diamond-cubic Ge (Fd-3m), at 2.5 GPa by Tersoff (force field) → ΔH relative to R$\bar{3}$ -280.6 meV/atom